Simulation summary

Crystal	Space group	System	Theory	Theoretical energy gap between occupied and unoccupied states [eV]	Total magnetization of the cell [Bohr magnetons]	Maximum spin magnetic moment on a single atom [Bohr magnetons]
tetragonal NbO5V	#129	neutral native vanadium interstitial, supercell size: 28 atoms	N12-SX	0.351	5	1.774